| Crystal | Space group | Case | experimental value | Method | Result |
|---|---|---|---|---|---|
| RbAgF3 | I4/mcm | - | - | r²SCAN | ρ 5.03 g/cm3; energy above the convex hull of competing phases -32 meV/atom; cohesive energy of the solid 3.32 eV atom⁻¹; DOS at the Fermi level 0.22 per eV per atom |
| CuGeLiS3 | Cmc2_1 | - | - | r²SCAN | ρ 3.44 g/cm3; energy above the convex hull of competing phases 22 meV/atom; cohesive energy of the solid 3.74 eV atom⁻¹ |
| AlTiV | I4mm | no spin | - | r²SCAN | ρ 4.57 g/cm3; cohesive energy of the solid 4.50 eV atom⁻¹; DOS at the Fermi level 1.51 per eV per atom |
| CsCl-type LuRh | - | - | - | r2SCAN+rVV10 | ρ 12.63 g/cm3; cohesive energy of the solid 6.23 eV atom⁻¹; DOS at the Fermi level 0.31 per eV per atom |
| Zr2NbH2 | I4/mmm | - | - | r²SCAN | ρ 6.61 g/cm3; energy above the convex hull of competing phases 144 meV/atom; cohesive energy of the solid 4.74 eV atom⁻¹; DOS at the Fermi level 0.79 per eV per atom |
| AsTeTh | I4/mmm | - | - | r2SCAN+rVV10 | ρ 8.85 g/cm3; energy above the convex hull of competing phases -53 meV/atom; cohesive energy of the solid 5.36 eV atom⁻¹; DOS at the Fermi level 0.27 per eV per atom |
| BaPtSr | Pnma | no spin | - | r²SCAN | ρ 6.11 g/cm3; cohesive energy of the solid 3.86 eV atom⁻¹; DOS at the Fermi level 0.528 per eV per atom |
| Ba2H2Tl2Yb | I4/mmm | - | - | r²SCAN | ρ 7.40 g/cm3; energy above the convex hull of competing phases 54 meV/atom; cohesive energy of the solid 2.69 eV atom⁻¹; DOS at the Fermi level 0.50 per eV per atom |
| LiCrO2 | Fd-3m | - | - | r²SCAN | ρ 4.37 g/cm3; energy above the convex hull of competing phases -127 meV/atom; cohesive energy of the solid 5.11 eV atom⁻¹ |
| Cu3Au-type PbPt3 | - | - | - | r2SCANh | ρ 19.38 g/cm3 |
| Ba3CN3 | P63/m | - | - | r2SCAN+rVV10 | ρ 5.21 g/cm3; cohesive energy of the solid 4.81 eV atom⁻¹; DOS at the Fermi level 0.13 per eV per atom |
| BiF5Tl2 | C2 | - | - | r²SCAN | ρ 7.75 g/cm3; energy above the convex hull of competing phases 48 meV/atom; cohesive energy of the solid 3.57 eV atom⁻¹ |
| K2O2Sn | Pbcn | - | - | r2SCAN+rVV10 | ρ 3.55 g/cm3; cohesive energy of the solid 3.79 eV atom⁻¹ |
| La3Sb5V | P6_3/mcm | - | - | r2SCAN+rVV10 | ρ 7.21 g/cm3; energy above the convex hull of competing phases 28 meV/atom; cohesive energy of the solid 4.57 eV atom⁻¹; DOS at the Fermi level 0.56 per eV per atom |
| Al2B6Hf | P6/mmm | - | - | PBEsol | ρ 6.16 g/cm3; DOS at the Fermi level 0.20 per eV per atom |
| HfS4Se2Zr | Pm | - | - | r2SCAN+D4 | ρ 5.28 g/cm3; energy above the convex hull of competing phases 20 meV/atom |
| B2BeO6Th | Pca2_1 | - | - | r²SCAN | ρ 6.84 g/cm3; energy above the convex hull of competing phases 20 meV/atom; cohesive energy of the solid 7.04 eV atom⁻¹ |
| Mg2P2Se6 | P2_1/c | - | - | r2SCAN+rVV10 | ρ 4.26 g/cm3; energy above the convex hull of competing phases 99 meV/atom; cohesive energy of the solid 3.32 eV atom⁻¹ |
| CaCu4Al | Cmmm | - | - | r²SCAN | ρ 5.78 g/cm3; energy above the convex hull of competing phases 0 meV/atom; cohesive energy of the solid 3.75 eV atom⁻¹; DOS at the Fermi level 0.46 per eV per atom |
| BiCl2Sb | C2/m | - | - | r2SCAN+rVV10 | ρ 5.47 g/cm3; energy above the convex hull of competing phases 34 meV/atom; cohesive energy of the solid 2.77 eV atom⁻¹ |
| AgGeLa3S7 | P6_3 | - | density = 4.966 g/cm³ (hexagonal, calculated from X-ray cell) | r²SCAN | ρ 4.86 g/cm3; energy above the convex hull of competing phases -36 meV/atom; cohesive energy of the solid 5.04 eV atom⁻¹ |
| O5Y2Zr | P2_1/c | - | - | r²SCAN | ρ 5.40 g/cm3; energy above the convex hull of competing phases 53 meV/atom; cohesive energy of the solid 7.31 eV atom⁻¹ |
| Li4O5W | Cm | - | - | r2SCAN+U | ρ 5.57 g/cm3 |
| sodium azide | P4/mbm | - | NaN3 (hexagonal, R-3m): density = 1.846 g/cm³ (293 K) | r²SCAN | ρ 2.08 g/cm3; energy above the convex hull of competing phases 56 meV/atom; cohesive energy of the solid 3.93 eV atom⁻¹ |